DFT results

formula	symmetry	system	theory	remark	result	experiment
trigonal CaZrTeO6	P312	-	PBEsol	doubtful	hole mass (harmonic mean over directions) 8.620 m_e	-
hexagonal Ni5Si	P-62m	-	PET-OMat-S (machine-learned potential)	without LO-TO splitting	top optical phonon 326 cm⁻¹	-
monoclinic Sr2MnN2O8	C2/m	-	r²SCAN	-	energy of formation -1.41 eV per atom	-
tetragonal Co3AuN	P-4m2	-	r²SCAN	not the ground state	density of states within about 0.4 eV of the Fermi level 0.993 states/eV per atom; largest spin moment on one atom 1.592 μB	-
monoclinic ordered In0.4Ga0.6P0.8As0.2	Cm	uniaxially strained by -2% along [100]	r²SCAN	-	energy relative to the unstrained cell 3.937 meV/atom; uniaxial stress, positive in tension -2.707 GPa	-
tetragonal Sc4ZrAg5	P4/mmm	-	optB88-vdW	-	density of states within about 0.2 eV of the Fermi level 0.973 states/eV per atom	-
Ti4SnSe6Te4	P3m1	-	HSE06	doubtful: it includes the strain energy of another functional's geometry	energy of formation -0.91 eV per atom	-
rhombohedral SrRhCl6	R-3m	-	PBEsol	without LO-TO splitting	top optical phonon 339 cm⁻¹	-
tetragonal copper iron sulfide (CuFeS2)	P-4m2	at the lattice parameters of CuAlS2	r2SCAN+SOC	-	density of states within about 0.2 eV of the Fermi level 0.705 states/eV per atom; largest spin moment on one atom 3.613 μB; largest orbital moment on one atom, in size 0.050 μB	unstrained CuFeS2 (chalcopyrite, I-42d): ordered moment = 3.9 μB (for Fe)
UCu2Si2	P4/nmm	-	PBEsol	-	density 9.204 g/cm³; mean distance to the nearest neighbour 2.457 Å; lattice constant a 3.992 Å; lattice constant c 9.540 Å; mean distance from the Cu site to its first shell of neighbours 2.345 Å	-
WNi7	Fm-3m	+2.4% uniaxial strain along [111], other dimensions held	SevenNet-l3i5 (machine-learned potential)	-	energy relative to the unstrained cell 7.682 meV/atom; uniaxial stress, positive in tension 8.886 GPa	-
MnPt2Ni3	Pmmm	-	PET-OMat-S (machine-learned potential)	-	volume 12.9 Å³ per atom	-